Crystal, Symmetry, System, Method, Remark, Result
CoTi4S8, "C2/m, no. 12", -, r²SCAN, the magnetic order is undecided, net magnetic moment μ 0.11 μB/atom
Mg7Tl2, "P-31m, no. 162", -, "the Boltzmann equation for a metal (on r2SCAN's electron-phonon coupling, with PBEsol's spin-orbit correction)", -, "electron λ_mfp (300 K, r2SCAN, any SOC correction applied) 9.9 nm; intrinsic (phonon-limited) resistivity ρ_e-ph at T = 300 K (r²SCAN plus SOC correction, if any) 15.95 micro-ohm cm; r2SCAN resistivity of a square wire of width 8 nm at 300 K, including any spin-orbit correction 32.8 micro-ohm cm; τ_Drude(300 K) 10.0 fs; resistivity anisotropy ρ_max/ρ_min (r2SCAN, with any spin-orbit correction) 1.01; minimum over directions of the phonon-limited resistivity ρ at 300 K (r2SCAN, with SOC correction if any) 15.79 micro-ohm cm"
YZrN2, "R-3m, no. 166", -, "phonons alone in PBEsol, at 300 K", -, 300 K mean free path of conduction electrons 10.0 nm
Hf4GaN2, "Cmcm, no. 63", gap: HSE06, "r2SCAN, with independent particles", -, thickness needed to block 193 nm light to OD 3 61 nm; film RI at 193 nm 1.98; Im(ñ) of the film at 193 nm 1.75
Li3GaSiO5, "Pna21, no. 33", -, a fit to the RPA's screening (on r2SCAN's bands), -, screening wave vector 1.39 Å⁻¹
LiYPdGe2, "I-4m2, no. 119", (101) face, r²SCAN, -, specific surface energy 1.29 J/m^2
SrMnSeO6, "P312, no. 149", -, derived from displacements and Berry phases for the dielectric response (r2SCAN+U), -, lowest IR-active phonon frequency 129 cm^-1
Sc2SBr2, "P3m1, no. 156", "element: S, hole: whole", "r2SCAN, with a whole hole", -, S K-edge energy at the first inflection point (full core hole) 2470.0 eV; position of the lowest-energy peak in the sulfur K-edge X-ray absorption spectrum calculated with a full 1s core hole 2471.58 eV; σ_abs at the first S K-edge XAS peak (FCH) 0.119 Mb; S K-edge XANES main peak position with a full core hole 2477.4 eV
LiTi3N4, "Cmmm, no. 65", -, r2SCAN+DMFT at 600 K with no U on the anions, -, "ratio of DMFT to DFT optical spectral weight up to 0.5 eV 91 %; visible light transmittance of a 10 nm metal film (DMFT) 54 %; α_sol (flat surface, DMFT) 58.8 %; absorption coefficient at a wavelength of 5000 nm from dynamical mean-field theory 43.0 per μm; reflectance at a wavelength of 5000 nm from dynamical mean-field theory 96 %; calculated paramagnetic-state gap in the dynamical mean-field theory calculation of optical properties 0.0 eV"
Ti2BC, "Cmcm, no. 63", -, r²SCAN, -, electrical resistivity due to phonon scattering at 300 K along the least resistive direction 14.77 micro-ohm cm
RbNaS, P4/nmm, -, HSE06, -, calculated smallest valence-to-conduction band separation at the same k-point 3.55 eV; calculated SOC-corrected band gap 3.43 eV
Ti5Al2C3, R-3m, -, PBEsol, -, electrical resistivity due to phonon scattering at 300 K along the least resistive direction 10.80 micro-ohm cm; maximum-to-minimum directional resistivity ratio 6.75; phonon-limited electrical resistivity at 77 K from the Ziman formula 0.92 micro-ohm cm; temperature coefficient of the phonon-limited resistivity at 300 K 0.452 % per K; τ_Drude(300 K) 28.3 fs; plasma frequency (PBEsol) 3.39 eV
Bi2TiO5, Cmc21, -, Boltzmann equation in the hybrid HSE06, -, "fractional contribution of the wave-like channel to κ_ph at T = 300 K (BTE, HSE06 force constants) 34.00 %; anisotropy factor κ_lat(max)/κ_lat(min) at T = 300 K from the BTE with the HSE06 hybrid functional 1.63; LTC in the most thermally resistive direction at 300 K from the phonon Boltzmann equation at the HSE06 level 1.16 W m-1 K-1; HSE06-BTE average phonon linewidth normalized by frequency at 300 K 6.00 %; directionally averaged HSE06 κ_L at 300 K 1.47 W m-1 K-1"
Sr2Ta2O7, Fd-3m, (111) surface, r²SCAN, may be polar, specific surface energy 2.02 J/m^2
ZrAuIn, "F-43m, no. 216", -, r²SCAN, -, bulk modulus B_0 119 GPa
Ti4VN4, "I4/m, no. 87", -, r²SCAN, -, net magnetic moment μ 0.16 μB/atom